Calculated properties

At the r2SCAN+rVV10 level, the (011) C<sub>12</sub>H<sub>8</sub>Ca<sub>2</sub>O<sub>6</sub> surface in #14 (HO (out of CHO) termination above H (out of CH), Ca, O, HO, H and O, from the bulk band edges) shows a VBM depth below vacuum of 5.9 eV.

At the HSE level, the (010) Cd<sub>3</sub>MgTe<sub>4</sub> surface in #38 (Cd<sub>2</sub>Te<sub>2</sub> termination above MgCdTe<sub>2</sub>, from the bulk band edges) shows a VBM depth below vacuum of 5.9 eV.

At the HSE level, the (210) CdLiCsP<sub>2</sub>O<sub>7</sub> surface in #26 (half a plane of O termination above half a plane of Cs<sub>2</sub>Li<sub>4</sub>O<sub>4</sub>, half a plane of O and O, from the bulk band edges) shows a VBM depth below vacuum of 7.7 eV.

At the HSE level, the (10-11) surface of CsNiBr3 in P63/mmc (ending in 0.5 Br (out of 2 Br) over half a plane of Ni, 1.5 Br (out of 2 Br) and CsBr, from the bulk band edges) shows a VBM depth below vacuum of 7.5 eV.

According to HSE, the (010) CsPO<sub>2</sub>S surface in #2 (S termination above Cs, from the bulk band edges) has a VBM depth below vacuum of 6.1 eV.

At the HSE level, the (100) Pd<sub>2</sub>P<sub>2</sub>O<sub>7</sub> surface in #15 (half a plane of Pd termination above O, from the bulk band edges) shows a VBM depth below vacuum of 7.3 eV.

According to HSE, the (001) Al<sub>2</sub>ZnSe<sub>3</sub>S surface in #1 (half a plane of Al termination above 2 Se, from the bulk band edges) has a VBM depth below vacuum of 6.9 eV.

According to HSE, the (10-10) KLaFeC<sub>6</sub>N<sub>6</sub> surface in #163 (2 N termination above KLaN<sub>2</sub>, from the bulk band edges) has a VBM depth below vacuum of 6.4 eV.

According to HSE, the (10-11) Ga<sub>2</sub>CaAs<sub>2</sub> surface in #194 (half a plane of CaGa<sub>2</sub> termination above Ga, from the bulk band edges) has a VBM depth below vacuum of 3.4 eV.

At the r2SCAN+rVV10 level, the (100) Nb<sub>3</sub>Bi<sub>5</sub>O<sub>15</sub> surface in #30 (half a plane of Bi termination above 2 O, from the bulk band edges) shows a VBM depth below vacuum of 4.9 eV.

According to r2SCAN+rVV10, the (210) Al<sub>3</sub>GaSb<sub>4</sub> surface in #215 (half a plane of GaAl termination above 2 Sb, from the bulk band edges) has a VBM depth below vacuum of 4.9 eV.

According to r2SCAN+U, the (10-11) surface of LaFe3(BO3)4 in R32 (ending in O over O and B, from the bulk band edges) has a VBM depth below vacuum of 6.7 eV.

At the HSE level, the (001) SrNi<sub>2</sub>(PO<sub>4</sub>)<sub>2</sub>·2H<sub>2</sub>O surface in #12 (half a plane of Ni termination above OH, from the bulk band edges) shows a VBM depth below vacuum of 7.7 eV.

According to r²SCAN, the (0001) α-Ge<sub>3</sub>N<sub>4</sub> surface (3 N termination above Ge<sub>3</sub>N, from the bulk band edges) has a VBM depth below vacuum of 7.0 eV.

According to r²SCAN, the (010) W<sub>2</sub>AgLaO<sub>8</sub> surface in #12 (La termination above 2 O and W, from the bulk band edges) has a VBM depth below vacuum of 4.9 eV.

At the r2SCAN+rVV10 level, the (130) Bi<sub>3</sub>AsS<sub>6</sub> surface in #36 (2 S termination above Bi, from the bulk band edges) shows a VBM depth below vacuum of 5.5 eV.

At the HSE level, the (001) Sc<sub>2</sub>O<sub>2</sub>Te surface in #139 (half a plane of Te termination above Sc, from the bulk band edges) shows a VBM depth below vacuum of 5.9 eV.

According to r2SCAN+rVV10, the (001) Ta<sub>2</sub>Tl<sub>4</sub>S<sub>11</sub> surface in #2 (Tl termination above S, from the bulk band edges) has a VBM depth below vacuum of 5.2 eV.

At the HSE level, the (110) brownmillerite-type Fe<sub>2</sub>Sr<sub>2</sub>O<sub>5</sub> surface in #46 (half a plane of Fe termination above SrO, from the bulk band edges) shows a VBM depth below vacuum of 4.8 eV.

According to r2SCAN+rVV10, the (210) TiBa<sub>4</sub>As<sub>4</sub> surface in #218 (BaAs (out of Ba<sub>5</sub>As) termination above Ba<sub>4</sub>As (out of Ba<sub>5</sub>As), BaAs, BaAs<sub>5</sub>, Ti, Ba<sub>5</sub>As (out of Ba<sub>5</sub>As<sub>2</sub>) and Ba<sub>2</sub>As<sub>5</sub>, from the bulk band edges) has a VBM depth below vacuum of 3.4 eV.

At the r²SCAN level, the (11-1) surface of Cd2Ge2AsP3 in C2 (ending in As over CdGe, from the bulk band edges) shows a VBM depth below vacuum of 5.3 eV.

At the HSE level, the (100) surface of Ba2NbWN5 in Cmc21 (ending in Ba2NbWN5 over Ba2NbWN5, from the bulk band edges) shows a VBM depth below vacuum of 4.6 eV.

According to HSE, the (010) CuTiP<sub>2</sub>O<sub>8</sub> surface in #11 (O termination above O and CuTiP<sub>2</sub>O<sub>4</sub>, from the bulk band edges) has a VBM depth below vacuum of 9.3 eV.

According to r²SCAN, the (001) BiBaBS<sub>4</sub> surface in #12 (2 S termination above B, from the bulk band edges) has a VBM depth below vacuum of 6.0 eV.